Computed values

[r²SCAN] Ru0.25Ti0.75 (P63/mmc), random alloy (remark: The cell didn't keep the structure that is given, since the atoms of one kind of site moved 0.43 Å together, its atoms lie 0.42 Å (rms) from their sites and it was strained by 11%, so its values are those of a distorted form): mean lengths of the given structures bonds (Ru–Ru) = 2.94 Å, mean lengths of the given structures bonds (Ru–Ti) = 2.82 Å, mean lengths of the given structures bonds (Ti–Ti) = 2.92 Å
[r²SCAN] tetragonal Mn₁₃Si₃ (0 0 1) (P4mm), top layer Mn, then 2 Si, Mn, 4 Mn and Mn₂Si: work function = 4.0 eV
[r²SCAN] HoCuS2 (Pnma), (100) surface, ending in S over Ho (remark: 4f levels left out): computed gap at face = 1.88 eV
[r2SCAN+rVV10] rhombohedral PdO₂ (R3̄m): exfoliation energy = 25.8 meV/Å², exfoliation energy = 69 meV/atom, exfoliation energy from a better stacking = 26.6 meV/Å², layer ionisation energy = 7.93 eV